Calculated properties

(0001) surface of α-Al2O3, hydroxylated with 15.3 bridging OH per nm², reaction O-H* + TaF5 → O-TaF4* + HF (first ligand exchange), 1.37 nm² cell
functional: transition-state theory on rev-vdW-DF2//r2SCAN+rVV10
remark: r2SCAN+rVV10 missed its lab check on barriers
log10 of the rate constant (s⁻¹) for reaction from the adsorbed state at 100 °C: 2.5
log10 of the rate constant (s⁻¹) for reaction from the adsorbed state at 200 °C: 4.3
log10 of the rate constant (s⁻¹) for reaction from the adsorbed state at 300 °C: 5.5
log10 of the rate constant (s⁻¹) for reaction from the adsorbed state at 400 °C: 6.3

clean (110) surface of rutile-phase GeO2 following HBr adsorption to a coverage of 8.4 molecules/nm², 1.07 nm² cell
functional: r2SCAN+rVV10
remark: a rebuilt layer, which a real surface needn't reach; sensitive to the slab's thickness
mean Bader charge of added Br bonded to 1 Ge: -0.39 e
average Br–Ge distance for added Br with 1 bonded Ge neighbours: 2.277 angstrom

amorphous InGaZnO4 quenched at 3 K/ps, Ga atom (neighbours O at 1.80, 1.82 and 1.83 Å; nearest metal Ga at 2.59 Å; 1.74 Å from the defect) at an O vacancy holding one H (charge 0; as H on metal; the missing O was bonded to 3 Ga; nearest metals Ga at 1.7 Å, Ga at 1.9 Å, Ga at 2.2 Å, Ga at 3.0 Å and Zn at 3.4 Å)
functional: r²SCAN
remark: a learned potential made the glass; this form is never the stable one in HSE06
integrated s spin density within the atom's PAW sphere: 0.030 electrons
p component of the local spin magnetization in the PAW sphere: 0.065 electrons
on-site d spin population (PAW sphere): 0.020 electrons

uncovered β-Ga2O3 (010) surface, ordered monolayer of the thiol C8H18S (R-SH → RS* + H*, R = octyl, H* on a surface anion), 1.46 molecules per nm², 1 per cell
functional: rev-vdW-DF2
remark: this kind of calculation missed its lab check
film thickness from the topmost atom of the uncoated substrate to the topmost atom of the monolayer, ignoring hydrogen: 3.7 angstrom

pristine TiN(100), one impact of a neutral 5 eV H atom, incident along the normal, on a line that passes 1.08 Å from N at the top and 1.12 Å from Ti 0.2 Å below the top, slab at 0 K
functional: r2SCAN molecular dynamics
remark: not checked against measurements; one trajectory, not a mean; leaves out the loss to the electrons, which may be larger
angle between the outgoing direction of the reflected H and the surface normal: 33 °
angular deflection of the scattered hydrogen from its initial direction: 147 °

SiH3N(CH3)2* → SiH2N(CH3)2* + H* on Si-terminated C54-TiSi2(111) with preadsorbed CH3 at 8.8 nm⁻², 1.36 nm² cell
functional: harmonic transition-state theory on optB88-vdW//rev-vdW-DF2
remark: the same calculation in rev-vdW-DF2 missed its lab check on clean surfaces' barriers; the barrier may be far too high, as the path may not begin at the reactant's lowest pose; the surface itself rearranges; the layer rearranges into a higher form than its reference, and a lower one may exist; may include a further rebuilding of the surface; may be too fast, as any rise to the separated fragments isn't counted
common logarithm of the reaction probability per surface collision from the gas phase at 300 °C, layer blocking not included: -12.6

silicon, V_Si–Se_Si, in its lowest form at each charge
functional: HSE06
remark: the spin is unsure
P_min (q = 0), lowest principal value of the elastic dipole tensor Pij (P > 0 for expansion): -9.4 eV
P2 (q = 0), elastic dipole tensor eigenvalue with P1 ≤ P2 ≤ P3 (positive for expansion): -9.4 eV
largest principal value of the elastic dipole tensor in charge state 0 (positive for lattice expansion): 0.2 eV

amorphous SiO2 with 4.1 OH per nm², C atom (in C12H28HfO4; bonded to H, O and 2 C; C-O 1.41 Å, C-C 1.52 Å; one of 3 alike) of reacted Hf(OiPr)4 (split into C9H21HfO3 (on O) and C3H7O (on Si)), coverage 0.34 per nm²
functional: HSE06 ΔSCF on r2SCAN+rVV10 geometries
remark: not checked against measurements; one small patch, and a learned potential made the glass; the surface is metastable, as it has a lower form; other products may be lower
core-level C 1s binding-energy shift (relative to C bonded to H, O and 2 C in gaseous Hf(OiPr)4): -0.09 eV

gaseous CoBr(CO), name: bromo(carbonyl)cobalt
functional: G0W0@ωB97X-D3(BJ)//ωB97X-D3(BJ)
remark: not checked against measurements
binding energy of occupied level 13 counted down from the HOMO, degenerate levels counted once: 17.2 eV
binding energy of occupied level 14 counted down from the HOMO, degenerate levels counted once: 20.3 eV
binding energy of occupied level 15 counted down from the HOMO, degenerate levels counted once: 22.6 eV
binding energy of occupied level 16 counted down from the HOMO, degenerate levels counted once: 36.2 eV

gas-phase reaction VPhCl3 → VCl3 + Ph
functional: a collision-limit estimate on ωB97M-V//PBE0-D3(BJ)
remark: not checked against measurements; unsure, as CCSD(T) disagrees
maximum possible log10 k∞ at 300 °C, k∞ in s⁻¹: 0.9

H3PO4-mediated Si–O bond scission in the SiO2 model cluster Si(OH)3-OSi(OH)3 in water, 4 further explicit waters, etchant at 1 mol/L, associative path
functional: r2SCAN-D4/SMD//B3LYP-D4
remark: this method missed its lab check
reactant-complex free energy at 25 °C, referenced to the free reactants: -3.4 kJ mol⁻¹
G_rel of the Si–O bond-forming, H-transfer transition state TS1 (25 °C, zero at separated reactants): 48.5 kJ mol⁻¹
ΔG(separated reactants → intermediate adduct) at 25 °C: 25.5 kJ mol⁻¹
Gibbs energy change from the separated reactants to transition state 2 (Si–O bond scission accompanied by 4 hydrogen transfers) at 25 °C: 57.0 kJ mol⁻¹
free energy of the product complex with respect to the isolated reactants at 25 °C: 2.7 kJ mol⁻¹

β-ZrF4 (-111) surface, reaction ZrH* + F* + SiH4(g) → ZrH2* + SiH3F(g) at a top Zr atom (originally bonded to 6 F), 1.80 nm² cell
functional: ωB97M-V//r2SCAN+rVV10
remark: not checked against measurements
ligand uptake energy (negative = exothermic): 1.04 eV